| Compound | Space group | Case | measured | Theory | Remark | Result |
|---|---|---|---|---|---|---|
| Bi3CoMnSb | #6 | - | - | SevenNet-l3i5 (machine-learned potential) | doubtful: it relaxed to a cell whose proportions differ from the given one's by over 8% | bulk modulus B 61 GPa |
| Cu (copper) | - | (111)-oriented film, about 8 Å thick | - | r2SCAN meta-GGA | - | work function 4.8 eV |
| delta′-NbN | P63/mmc | (11-20) surface, 6.0 Å film | NbN (phase not stated): work function = 3.92 eV | DFT (PBE) | - | work function 3.8 eV |
| AgHf2LaO6 | #31 | neutral vacant hafnium site, 40-atom cell | - | DFT (PBE) | - | avg. 1NN radial relaxation around the defect (+ outward, − inward) 0.148 Å; maximum host-atom displacement Δr_max 1.084 Å |